DFT results

PET-OMAD-S (machine-learned potential) run on Y₂TlAg (#225) finished: shear modulus (Hill average) = 26.25 GPa, Young's modulus (Hill average) = 69.30 GPa, highest zone-centre vibration of the computed cell = 144.7 cm⁻¹, energy of mixing from YTl and YAg in the Pm-3m structure = -18.95 meV/atom, Poisson's ratio (Hill average) = 0.320, longitudinal speed of sound in a polycrystal = 3.462 km/s
PET-OMat-S (machine-learned potential) run on MoTaW₂ (#123) finished: lowest optical phonon at the zone centre (negative if imaginary) = 141.6 cm⁻¹
DFT (PBEsol) run on body-centered cubic V finished: density of states within about 0.2 eV of the Fermi level = 1.748 states/eV per atom, mean Fermi velocity = 4.057 10⁵ m/s
DFT-LDA run on Ba₂AlGaSi₂H₂ (#8) finished: energy of formation = -0.53 eV/atom
rigid-ion Morse (force field) run on ordered Mg₀.₅Zn₀.₅O (#160), biaxially strained by +1.5% in the (0001) plane finished: energy relative to the unstrained cell = 3.823 meV/atom, mean in-plane stress, positive in tension = 3.390 GPa
DFT (PBEsol) run on HfSnSe4 (I-4) finished: shear modulus (Hill average) = 7.54 GPa, Young's modulus (Hill average) = 19.16 GPa, elastic constant C11 = 19.49 GPa, elastic constant C12 = 5.97 GPa, elastic constant C13 = 14.84 GPa
DFT (PBEsol) run on BeZnSeTe (#160), -3% (0001) biaxial strain, out-of-plane dimension fixed finished: mean distance to the nearest neighbour = 2.284 Å, shortest distance from Se to its first shell of neighbours = 2.182 Å, longest distance from Se to its first shell of neighbours = 2.393 Å
DFT-LDA run on face-centered cubic Tc finished: density of states within about 0.2 eV of the Fermi level = 1.068 states/eV per atom, mean Fermi velocity = 7.082 10⁵ m/s, shear modulus (Hill average) = 157.9 GPa, Young's modulus (Hill average) = 411.6 GPa, elastic constant C11 = 503.2 GPa, elastic constant C12 = 270.6 GPa; vs measured: Tc (hcp, P63/mmc): shear modulus 123 GPa (polycrystal, 298 K), Young's modulus 328 GPa (polycrystal, 78 K)